First-principles data

crystal  space group  system  theory  lowest zone-centre optic mode frequency (negative when imaginary) [cm^-1]
hcp cobalt  P6<sub>3</sub>/mmc  under uniaxial strain of -1% in the [1-100] direction  DFT (PBEsol)  162.5